Simulation summary

r2SCAN meta-GGA predicts that InTl3Te4 [I-42m, no. 121] has a computed band gap of 0.3 eV.